Calculated properties

With r2SCAN+rVV10, we obtain for Pt4 S1 Sn4 Te3 (R3) a modulus of rigidity (G) of 60 GPa and a Young's modulus of elasticity of 154 GPa.
Calculations on Na2Ti2As2O (I4/mmm) (face: (0 0 1)) with r²SCAN yield a ⟨γ⟩_Wulff of 0.54 J/m^2, a Wulff area fraction of the main facet family of 60 %, a flatness of the equilibrium crystal habit of 3, an elongation of the Wulff shape of 1, a Wulff crystal sphericity of 0.76 and a 5 nm particle formation energy of -1.341 eV per atom.
With r2SCAN+D4, we obtain for As1 Bi1 S3 (P21/c) a magnetic moment per atom of 0.00 μ_B/atom.
With PBE0, we obtain for Ca1 Mn1 O5 Si1 (C2/c) a calculated electronic band gap of 4.05 eV.
With r²SCAN, we obtain for Cu6 O8 Pt1 (P-1) a ρ of 7.24 g/cm^3, an energy relative to competing phases of 48 meV per atom and a cohesive energy per atom of 4.14 eV per atom.
Calculations on Hf6 N12 Sc5 (C2/m) with r²SCAN yield a ρ of 8.84 g/cm^3, an energy relative to competing phases of 27 meV per atom, a cohesive energy per atom of 7.07 eV per atom and a density of states at the Fermi level of 0.17 per eV per atom.
Calculations on Bi1 I1 Sr2 (Fd-3m) with r2SCAN+rVV10 yield a ρ of 5.25 g/cm^3 and a cohesive energy per atom of 3.44 eV per atom.
Calculations on Nb6PdZn (Pm-3) with r2SCAN+rVV10 (remark: the magnetic order is undecided) yield a maximum on-site magnetic moment of 0.10 μB, a net magnetization of 0.09 T, a Fermi-level spin polarization magnitude of 17 % and an energy of the lowest non-ferromagnetic order relative to the ferromagnetic state of 1 meV per magnetic atom.